amorphous SiO$_{2}$ with a surface OH density of 4.1 nm⁻², band of the torsion of OH bonded to Si (one mode per cell) at the reacting site before the step O-H* + SiMe3(NC4H8) → O-SiMe2(NC4H8)* + CH4, simulation cell of 1.5 nm² by rev-vdW-DF2 (remark: such values missed their lab check in r2SCAN+rVV10; one small patch, and a learned potential made the glass; less sure, as it couples to atoms that were held) -> band position (harmonic approximation) 544 cm-1
otherwise clean InAs(111)B-2×2, reaction CH3* → CH3(g) (desorption of a radical) at a surface As adatom, a neighbouring As bears nothing, 1.92 nm² cell by r²SCAN+rVV10 (remark: not checked against measurements) -> desorption energy 0.92 eV
amorphous In-Ga oxide (In:Ga = 1:2), In atom (bonded to 6 O at 2.11 to 2.29 Å) (the higher in coupling of 2 such), defect-free, quenched sample 5 by LAK on r²SCAN geometries (remark: such values missed their lab check, which had only other elements; a learned potential made the glass) -> indium-115 quadrupolar coupling C_Q 202 MHz
monoclinic HfO$_{2}$(001) ALD starting surface with 7.6 bridging hydroxyls (OH) per nm², reaction O-H* + AlCl3 → O-AlCl2* + HCl (first ligand exchange), surface supercell of 1.06 nm² by ωB97M-V//r²SCAN+rVV10 (remark: not checked against measurements) -> reactant adsorption energy (negative if bound) -3.02 eV, overall reaction energy, from separated reactants to separated products -2.05 eV, E(separated products, best site found) − E(separated reactants) -2.55 eV, reaction energy to the adsorbed product state, referenced to the separated reactants, before desorption -2.53 eV, energy required to desorb the gaseous product 0.48 eV
an O vacancy near the interface of SiO2 on Si(110), 2.4 Å into the amorphous SiO2 from interface 1, at a site bonded to 2 Si, Fermi level at the VBM of Si, against O2 molecules by r2SCAN (remark: one site in one model; not converged with the cell's size; not checked against measurements) -> ΔH$_{f}$ (q = +2) 8.11 eV
reaction Mo((CH3)3CN)2(N(CH3)2)2* → Mo((CH3)3CN)2(CH3NCH2)(N(CH3)2)* + H* on Si-terminated tetragonal MoSi2(112) precovered with 19.4 Mo per nm², A = 1.65 nm² by RPBE//rev-vdW-DF2 (remark: an adsorbed state may be short-lived; only an estimate, as no saddle converged) -> E$_{a}$ from the adsorbed reactant 0.39 eV
amorphous Ga-Zn mixed oxide with a molar Ga-to-Zn ratio of 1:5, O atom (neighbours Zn at 1.84 Å (which has 4 O), Zn at 1.88 Å (4 O), Zn at 1.89 Å (4 O); 3.46 Å from the defect) at an O vacancy holding one H (charge -1; as H on metal; the missing O was bonded to 4 Zn; nearest metals Zn at 1.6 Å, Zn at 1.8 Å, Zn at 2.1 Å, Zn at 2.3 Å and Zn at 3.1 Å) by HSE06 on r²SCAN geometries (remark: such values missed their lab check; a learned potential made the glass; it may ionize in a larger cell; metals trap two of the electrons, and in HSE06 such forms are almost never as stable as charge +1) -> nuclear quadrupole coupling constant C_Q of ¹⁷O 4.75 MHz, asymmetry η$_{Q}$ of the quadrupole coupling tensor 0.18
Si$_{3}$Ge in the P-4m2 structure with 1.56% substitution of Ge by Ga (1.9×10²⁰ cm⁻³), ordered alloy, periodically repeated neutral dopants, lattice constants fixed at the undoped r2SCAN values by r2SCAN (remark: not checked against measurements) -> SOC-induced change in E$_{VBM}$ − E$_{F}$ (undoped host, rigid-band approximation, same hole concentration) 0.035 eV